First-principles data

[rVV10] C13H12N2O2 (space group P-1), at 2 GPa (remark: without LO-TO splitting): highest zone-center phonon frequency = 3146 cm-1
[PET-OMAD-S (machine-learned potential)] Sc2Ni2O7 (space group Fd-3m) (remark: without LO-TO splitting): highest zone-center phonon frequency = 696 cm-1